Calculated properties

With HSE06, we obtain for the Sn(Ga)–V(Ga) complex in IGZO (InGaZnO4) in P2/m, #10 (Ga/Zn order: rows, net charge: -1, spin: 1/2, symmetry: ~C1) (remark: this charge is never the stable one) a total net spin on gallium atoms of -0.01 electrons, a total net spin on indium atoms of 0.00 electrons, a total net spin on oxygen atoms of 0.99 electrons, a total net spin on tin atoms of 0.00 electrons and a total net spin on zinc atoms of 0.02 electrons.

Calculations on the point defect Ga(i) in gallium phosphide (GaP) (spin-1/2 center with charge +2 and near-T_d symmetry) with PBEsol on HSE06 geometries yield a total net spin on gallium atoms of 0.58 electrons and a total net spin on phosphorus atoms of 0.42 electrons.

Calculations on the point defect Mn(Ga) in gallium nitride (GaN) (net charge +2, S = 1 spin state, roughly trigonal (C_3v)) with DD-PBE0 on HSE06 geometries yield a total net spin on gallium atoms of 0.10 electrons, a total net spin on manganese atoms of 2.10 electrons and a total net spin on nitrogen atoms of -0.21 electrons.

With PBEsol on HSE06 geometries, we obtain for the N(O)–N(O) complex in monoclinic gallium oxide (spin-1/2 center with net charge +1 and nearly C_2h symmetry, on one oxygen site with 3 Ga neighbors at 1.87 Å on average and another with 3 at 1.87 Å on average) (remark: this charge is never the stable one) a total net spin on gallium atoms of 0.10 electrons, a total net spin on nitrogen atoms of 0.69 electrons and a total net spin on oxygen atoms of 0.21 electrons.